| crystal | space group | system | method | remark | result | expt. |
|---|---|---|---|---|---|---|
| ordered W0.5Mo0.5O3 | Amm2, orthorhombic | - | LDA | doubtful | directional harmonic mean hole mass ⟨1/mh*⟩⁻¹ 1.520 m0 | - |
| HfGeO4 | Cmmm, orthorhombic | under biaxial strain of -1% in the (001) plane | PBE | - | directional harmonic mean hole mass ⟨1/mh*⟩⁻¹ 1.628 m0 | - |
| HfSiC2 | P3m1, trigonal | - | r2SCAN | doubtful | directional harmonic mean hole mass ⟨1/mh*⟩⁻¹ 2.973 m0 | - |
| ScBN2 | Pmm2, orthorhombic | - | optB88-vdW | doubtful | directional harmonic mean hole mass ⟨1/mh*⟩⁻¹ 0.760 m0 | - |
| Sr2TiN2F2 | I4/mmm, tetragonal | under an applied pressure of 10 GPa | LDA | doubtful: the gap is so narrow that the bands may be inverted | directional harmonic mean hole mass ⟨1/mh*⟩⁻¹ 0.826 m0 | - |
| HfZrSnS6 | P3m1, trigonal | - | LAK | - | directional harmonic mean hole mass ⟨1/mh*⟩⁻¹ 0.892 m0 | - |
| TaSbO5 | Amm2 | - | PBEsol | - | directional harmonic mean hole mass ⟨1/mh*⟩⁻¹ 1.992 m0 | - |
| W2SSe3 | - | sheet, +3% uniaxial strain in its plane, at right angles to a shortest lattice vector | SCAN | - | directional harmonic mean hole mass ⟨1/mh*⟩⁻¹ 0.377 m0; E_strain 10.42 meV per atom; in-plane uniaxial stress (+ tensile, − compressive) 3.614 N/m | - |
| Pb2SiO4 | I4/mmm | - | LDA | - | directional harmonic mean hole mass ⟨1/mh*⟩⁻¹ 0.795 m0 | - |
| PbSnTi2O6 | P4/mmm, tetragonal | using the PbSnZr2O6 cell parameters | PBEsol | doubtful | directional harmonic mean hole mass ⟨1/mh*⟩⁻¹ 0.485 m0 | - |
| Sc3In3GaN7 | R3m, rhombohedral | - | PBEsol | - | directional harmonic mean hole mass ⟨1/mh*⟩⁻¹ 0.465 m0 | - |
| KCaCO3F | P-6m2, hexagonal | - | r2SCAN | doubtful | directional harmonic mean hole mass ⟨1/mh*⟩⁻¹ 1.529 m0 | - |
| Mg2ZnO3 | C2/m, monoclinic | under biaxial strain of -3% in the (001) plane | PBE+D3(BJ) | doubtful | directional harmonic mean hole mass ⟨1/mh*⟩⁻¹ 1.459 m0 | - |
| beta-BiI | C2/m | +4.5% biaxial strain in the (001) plane, other dimensions held | revPBE+D3 | - | directional harmonic mean hole mass ⟨1/mh*⟩⁻¹ 0.746 m0; E_strain 26.89 meV per atom; average in-plane stress (tensile positive) 1.977 GPa | - |
| ZrSiC2 | P3m1 | - | PBEsol | - | directional harmonic mean hole mass ⟨1/mh*⟩⁻¹ 0.236 m0 | - |
| Mg2Cd4S3Se3 | P3m1, trigonal | - | WC | - | directional harmonic mean hole mass ⟨1/mh*⟩⁻¹ 0.371 m0 | - |
| NaLi3C2O6 | C2/m, monoclinic | - | PBE | doubtful | directional harmonic mean hole mass ⟨1/mh*⟩⁻¹ 2.715 m0 | - |
| In2AlN3 | P3m1, trigonal | - | PBEsol | - | directional harmonic mean hole mass ⟨1/mh*⟩⁻¹ 0.143 m0; Hill-averaged shear modulus GH 64.15 GPa; aggregate Young's modulus Y (VRH) 168.7 GPa; elastic modulus C11 250.4 GPa; elastic modulus C12 101.4 GPa | - |
| ordered Hg0.25Zn0.75S | P3m1, trigonal | (0001)-plane biaxial strain: +1.5%, cell clamped out of plane | PBEsol | - | directional harmonic mean hole mass ⟨1/mh*⟩⁻¹ 0.340 m0 | - |
| RbNaLi2O2 | Pmn21 | +2.4% uniaxial strain along [001] | PBEsol | - | directional harmonic mean hole mass ⟨1/mh*⟩⁻¹ 1.828 m0; E_strain 0.437 meV per atom; stress along the uniaxial loading direction (positive for tension) 0.595 GPa | - |
| HgMg2S2Se | P3m1, trigonal | - | PBEsol | - | directional harmonic mean hole mass ⟨1/mh*⟩⁻¹ 0.311 m0; Hill-averaged shear modulus GH 16.10 GPa; aggregate Young's modulus Y (VRH) 43.99 GPa; elastic modulus C11 83.64 GPa; elastic modulus C12 45.05 GPa | - |
| VReS4 | - | two-dimensional structure, in-plane εxx = εyy = +2% | BLYP | - | directional harmonic mean hole mass ⟨1/mh*⟩⁻¹ 1.884 m0 | - |
| ordered Ge1.5Si1.5N4 | R-3m, rhombohedral | under biaxial strain of +1% in the (0001) plane | PBE | - | directional harmonic mean hole mass ⟨1/mh*⟩⁻¹ 0.656 m0; E_strain 3.421 meV per atom; average in-plane stress (tensile positive) 6.411 GPa | - |
| GeSc4Te7 | P-3m1, trigonal | - | PBE | - | directional harmonic mean hole mass ⟨1/mh*⟩⁻¹ 0.387 m0 | - |
| AuCuO | Cmme | - | PBE | doubtful: the gap is so narrow that the bands may be inverted | directional harmonic mean hole mass ⟨1/mh*⟩⁻¹ 0.280 m0 | - |
| NiO | R-3m, rhombohedral | - | mBJ | doubtful | directional harmonic mean hole mass ⟨1/mh*⟩⁻¹ 1.329 m0 | NiO (rocksalt, Fm-3m): hole mass 6 m_e |
| Cd3ZnSeTe3 | R3m, rhombohedral | under an applied pressure of 0.5 GPa | r2SCAN | - | directional harmonic mean hole mass ⟨1/mh*⟩⁻¹ 0.241 m0 | - |
| Ca2HfPbO6 | P4/mmm, tetragonal | - | TPSS | doubtful | directional harmonic mean hole mass ⟨1/mh*⟩⁻¹ 0.663 m0 | - |
| Ca3PI3 | Pm-3m | - | PBEsol+D3(BJ) | - | directional harmonic mean hole mass ⟨1/mh*⟩⁻¹ 0.368 m0 | - |
| Bi4S3Te3 | R3m | +1% biaxial strain in the (0001) plane, other dimensions held | PBE+D3(BJ) | - | directional harmonic mean hole mass ⟨1/mh*⟩⁻¹ 0.487 m0; E_strain 1.805 meV per atom; average in-plane stress (tensile positive) 1.022 GPa | - |
| Zn3Ge3P4Cl4 | Imm2, orthorhombic | - | PBE | doubtful: the gap is so narrow that the bands may be inverted | directional harmonic mean hole mass ⟨1/mh*⟩⁻¹ 0.514 m0 | - |
| MgCdZn2O4 | P3m1, trigonal | - | PBE | - | directional harmonic mean hole mass ⟨1/mh*⟩⁻¹ 0.510 m0 | - |